First-principles data

| compound | system | functional | remark | result |
|---|---|---|---|---|
| NH3-aided breaking of the Si-Si bond by H2O under aqueous conditions in silicon modeled as the cluster SiHF2-SiH3 | associative pathway, 3 additional explicit waters, etchant concentration 1 mol/L | PBE0-D3(BJ)/SMD//B3LYP-D4 | this method missed its lab check | overall free-energy barrier ΔG‡ (25 °C, largest climb from the reactants or any earlier minimum) 52.8 kJ mol⁻¹; log10 of the per-bond transition state theory rate in s⁻¹ at 25 °C in 1 M etchant 3.5 |
| bare Au(111) | ordered monolayer of the carboxylic acid C8H8O2 (R-COOH → RCOO* + ½ H2, R = benzyl), 4.58 molecules per nm², 2 per cell | r2SCAN+rVV10 on rev-vdW-DF2 geometries | this kind of calculation missed its lab check; such changes were mostly too negative; without the herringbone reconstruction | work-function modification Δϕ due to the coating -0.48 eV |